Q: What does HSE06 + Boltzmann transport with a constant relaxation time give for ilmenite-type silver bismuthate (geometry optimized at the r²SCAN level) (remark: the same calculation in r2SCAN missed its lab check on Hall coefficients for a constant mean free path; its Fermi surface is small, so slight doping could change this greatly; this method found a gap on its coarse mesh, which may be false)?
A: The weak-field ordinary Hall coefficient at 295 K with the magnetic field along the a axis is -4140 ×10⁻¹⁰ m³/C, the 295 K low-field ordinary Hall coefficient (B along c, electrons negative, holes positive) is -4550 ×10⁻¹⁰ m³/C and the ordinary Hall coefficient R0 in the weak-field limit at 295 K, averaged over directions (negative for electron-like carriers) is -4280 ×10⁻¹⁰ m³/C.

Q: What does r2SCAN with HSE06 band edges + a polaron self-interaction correction give for Zr on Sc's site in cubic Sc2O3 [Ia-3] (on the 8a site with 6 O neighbours at a mean 2.12 Å) (remark: a charge may not be stable; such peaks were too low in GaN; this method missed its lab check on levels)?
A: The emission maximum assuming radiative hole capture by a center of charge 0 is 4.02 eV.

Q: What does r2SCAN give for cleavage along the (100) plane of diplatinum silicide [I4/mmm] (both surfaces Pt–Si terminated, initial interplanar distance 1.97 Å at the cleavage plane)?
A: The energy per unit area to pull the two half-crystals rigidly apart by 0.15 Å is 0.144 J m⁻², the energy per unit area to pull the two half-crystals rigidly apart by 0.3 Å is 0.483 J m⁻², the energy per unit area to pull the two half-crystals rigidly apart by 0.45 Å is 0.911 J m⁻², the energy per unit area to pull the two half-crystals rigidly apart by 0.6 Å is 1.348 J m⁻², the energy per unit area to pull the two half-crystals rigidly apart by 0.8 Å is 1.864 J m⁻² and the energy per unit area to pull the two half-crystals rigidly apart by 1.05 Å is 2.371 J m⁻².

Q: What does r2SCAN give for a Ga atom (bonded to 5 O; 2.94 Å from the defect) at an O vacancy holding one H (charge -1; as H on metal; the missing O was bonded to 1 In and 2 Ga; nearest metals Ga at 1.9 Å, Ga at 2.0 Å, In at 2.2 Å, In at 3.1 Å and Ga at 3.2 Å) in amorphous InGaO_x (In/Ga = 1/1) (remark: such values missed their lab check; a learned potential made the glass; it may ionize in a larger cell; metals trap two of the electrons, and in HSE06 such forms are almost never as stable as charge +1)?
A: The ⁷¹Ga QCC (C_Q) is -11.3 MHz and the quadrupolar asymmetry parameter ηQ is 0.77.

Q: What does r2SCAN+rVV10 give for a 3-atom tungsten cluster supported on the bare (10-10) surface of wurtzite ZnO (adsorbed without reacting with the surface) (remark: this method missed its lab check; rests on an intact structure that is metastable against reacting with the surface)?
A: The energy of the heaped or upright form less the flat-lying form is 0.49 eV.

Task: estimate the ωB97X-D3(BJ) result for the transition state of the gas-phase reaction HfCpCl3 + C6H5OH → Hf(OC6H5)Cl3 + CpH (singlet path; second reactant: a molecular model of a phenolic hydroxyl; surface modeled: an oxidised carbon mask, or a resist).
Answer: modulus of the imaginary frequency ω‡ 1109 cm^-1 and Hirshfeld charge of the first reactant fragment 0.01 e

Task: estimate the PBEsol result for wurtzite GaN with B on 8.33% of the cation sites ((0001) film at +3% biaxial strain, one quasi-random Ga44B4N48 cell) (remark: not checked against measurements).
Answer: κ⊥ (static, perpendicular to c, fixed strain) 11.49 and low-frequency dielectric constant for E ∥ c, clamped cell 11.75

Task: estimate the PBEsol ΔSCF on r2SCAN+rVV10 geometries result for a C atom (bonded to 3 H and In; one of 2 alike) of intact adsorbed InMe3 on F-terminated amorphous Al2O3 (7.2 F nm⁻²) (θ = 0.90 nm⁻²) (remark: its lab check passed, but had no case like this; one small patch, and a learned potential made the glass; the surface is metastable, as it has a lower form; at best metastable, as a reacted form is lower; a bond of the surface opens).
Answer: carbon 1s ionisation energy referred to the adsorbate-free surface's vacuum level after calibration against a single measured line 290.71 eV

Q: What does r2SCAN+rVV10//rev-vdW-DF2 give for loss of one H atom from adsorbed CH3CHCH to the surface, forming CH3CCH* and H*, on Al-terminated Al3Ta(110) (remark: not checked against measurements)?
A: The reaction energy with each species adsorbed separately is 0.68 eV.

Task: estimate the r2SCAN+rVV10 result for the reaction O-H* + O-TaCl4* → (O)2TaCl3* + HCl (later ligand exchange; following O-H* + TaCl5 → O-TaCl4* + HCl; the grafted Ta is bonded to one O and one OH of the surface) on non-crystalline SiO2 with 4.1 surface OH per nm² (1.45 nm² supercell) (remark: one patch of a glass that a learned potential made; the saddle may be that of another motion).
Answer: Bader charge of reacting Ta (TS) 2.82 e and Bader charge of reacting Cl (TS) -0.43 e

Task: estimate the a mean-field microkinetic model on optB88-vdW//rev-vdW-DF2 (worse than guessing on published processes) result for thermal ALD of RuSi on Ru/Si-terminated CsCl-type RuSi(110) from Ru(dmbd)(CO)3, then SiH4, then H2 (doses: 10 Pa for 2 s then 100 Pa for 10 s then 100 Pa for 10 s, with 5 s purges, dmbd: 2,3-dimethylbutadiene) (remark: this model missed its lab check; growth from the precursor alone may be false; the model has no sink for the precursor's carbon, so any that stays limits growth; no growth of RuSi, with solid SiC favoured; that may be false, as this functional puts deposition too far uphill).
Answer: net Ru GPC at 100 °C 0.00 atoms/nm², net Si GPC at 100 °C 0.00 atoms/nm², net Ru GPC at 200 °C 0.00 atoms/nm² and net Si GPC at 200 °C 0.00 atoms/nm²

Task: estimate the harmonic transition-state theory on r2SCAN+rVV10//rev-vdW-DF2 result for NH3* → NH2* + H* on Ru(0001) already carrying 9.8 × 10¹⁴ CH/cm² (supercell area of 1.02 nm²) (remark: the same calculation in rev-vdW-DF2 missed its lab check on clean surfaces' barriers; the barrier may be too high, as the path starts above the reactants' lowest state; any barrier to entering the layer is left out).
Answer: log10(reaction probability per collision from the gas) at 300 °C, site blocking by the layer ignored -3.3

Q: What does transition-state theory on HSE06-D3(BJ)//r2SCAN+rVV10 give for the reaction H* + H* → H2(g) (recombinative desorption) at neighbouring atoms of two dimers in one row (Si-H and Si-H) on Si0.5Ge0.5(001) 2×1 surface under H coverage (2.46 nm² supercell) (remark: r2SCAN+rVV10 missed its lab check on barriers; one random arrangement of the alloy)?
A: The log10 k (k in s⁻¹) at 400 °C is -3.1, the log10 k (k in s⁻¹) at 600 °C is 0.9, the log10 k (k in s⁻¹) at 800 °C is 3.4 and the log10 k (k in s⁻¹) at 1000 °C is 5.2.

Task: estimate the optB88-vdW//rev-vdW-DF2 result for the elementary step CHCHC(C)O* + * → CCHC(C)O* + H* on Mo(321) (remark: the same calculation in rev-vdW-DF2 missed its lab check).
Answer: forward barrier Ea,fwd, referenced to the adsorbed reactant 0.55 eV

Task: estimate the PW6B95-D3(BJ)//ωB97X-D3(BJ) result for the gas-phase abstraction pathway from BBr3 + H to BBr2 + HBr (remark: the same calculation in ωB97M-V missed its lab check on activation energies).
Answer: enthalpy of the doublet transition state relative to the separated reactants at 298 K 58.3 kJ mol⁻¹

Q: What does r2SCAN + T-matrix and Boltzmann transport give for Ge-site Hf (HfGe) in rutile germanium(IV) oxide [P42/mnm] (neutral defects, 1 × 10²⁰ cm⁻³, 300 K, RTA) (remark: this method missed its lab check)?
A: The frequency up to which the spectral thermal conductivity integrates to 50% of κ_lat is 4.3 THz and the MFP at the 50% point of the phonon thermal conductivity accumulation function is 44 nm.

Task: estimate the HSE06 on r2SCAN geometries result for a Ga atom (bonded to 4 O; to 5 O without the defect; 2.14 Å from the defect) at an O vacancy (charge +2; the missing O was bonded to 4 Ga; nearest metals Ga at 1.9 Å, Ga at 2.1 Å, Ga at 2.2 Å, Ga at 2.4 Å and Ga at 3.6 Å) in amorphous Ga-Zn oxide (Ga:Zn = 5:1) (remark: such values missed their lab check; a learned potential made the glass).
Answer: ⁷¹Ga QCC (C_Q) 14.8 MHz

Q: What does transition-state theory on r2SCAN+rVV10 give for the reaction Si2H6(g) → Si2H5* + H* (dissociative adsorption) at the two atoms of one dimer (bare Si and bare Si) on clean Si(001)-(2×1) under −3.0% biaxial strain (2.22 nm² supercell) (remark: this method missed its lab check on barriers)?
A: The lg(k/s⁻¹), adsorbed state → TS, at 800 °C is 10.6 and the lg(k/s⁻¹), adsorbed state → TS, at 1000 °C is 10.8.

Q: What does PBEsol on rescaled r2SCAN geometries give for a freestanding NW (wire axis ∥ [110], D = 1.25 nm) of niobium monophosphide [I41md] (36 atoms/cell, cell formula Nb18P18) (remark: partly reconstructed from the ideal cut; functionals differ widely on its moments; its moments gain little, and may vanish with more k-points)?
A: The electronic density of states at the Fermi energy, N(EF) is 0.471 states/(eV atom).

Task: estimate the r2SCAN+rVV10 result for a shorted MIM capacitor with a wurtzite Al0.67Sc0.33N(0001) dielectric and Mo(110) electrodes (8 cation planes thick, ordered alloy with zigzag chains of the rarer cation, bcc Mo strained to fit the film, abrupt single-domain model, with 2/3 N added for each outermost cation at its top interface, polarized toward the top interface, planes counted from the interface that the polarization points away from) (remark: not checked against measurements).
Answer: cation ⟨q_Bader⟩ in cation layer 7 2.23 e and cation ⟨q_Bader⟩ in cation layer 8 2.21 e

Q: What does PBE0-D3(BJ)/SMD//B3LYP-D4 with no outer waters give for the formation of [Sn(NH3)2(H2O)2]²⁺ from [Sn(NH3)(H2O)5]²⁺ and NH3 with release of 3 H2O in aqueous solution (remark: the same calculation in ωB97M-V/SMD missed its lab check; the method's mean absolute error on like measurements is 8.8 log units)?
A: The log stability constant (log₁₀ K) at 25 °C is 8.4.

Q: What does HSE06 ΔSCF on r2SCAN geometries give for an O atom (of a hydroxyl; neighbours In at 2.10 Å (which has 5 O), In at 2.23 Å (5 O), In at 2.30 Å (5 O); H at 0.974 Å; 0.97 Å from the defect) at interstitial H (charge -1; as a hydroxyl; nearest metals In at 2.4 Å, In at 2.7 Å, In at 2.7 Å, In at 2.7 Å and In at 2.8 Å) in amorphous InZnO_x (In/Zn = 5/1) (remark: a learned potential made the glass; it may ionize in a larger cell; metals trap two of the electrons, and in HSE06 such forms are almost never as stable as charge +1; without the cell's charged background, about 0.2 eV higher per unit of positive charge)?
A: The O 1s chemical shift in binding energy, referenced to the average of all O sites in the defect-free film is 1.31 eV.

Q: What does r2SCAN-D4//ωB97X-D3(BJ) give for the polar dissociation of an isolated SnF2Cl molecule to SnF2⁺ and Cl⁻ by electron impact (remark: not checked against measurements)?
A: The thermochemical onset at 0 K is 9.09 eV.

Q: What does RPBE at r2SCAN's lattice give for a pair made of Hf-site Al and a H interstitial (Al_Hf–H_i) in ordered Hf0.5Zr0.5O2 [Pc] (polar orthorhombic phase, Hf and Zr in alternate (001) planes, charge -2, C1 symmetry, local vibrational mode: the highest of 3)?
A: The harmonic frequency calculated in the 96-atom host supercell with one k-point is 1529 cm^-1.